Compound, Symmetry, Theory, Formation energy from the elements [eV/atom]
Rh3Te8, P2_1/c, r2SCAN, -0.39
ordered W0.5Mo1.5N3, P-31m, r2SCAN, -0.14
Cr6Se2S7, Cc, r2SCAN+rVV10, -0.95
LaRuSiO5, C2/c, HSE06, -2.55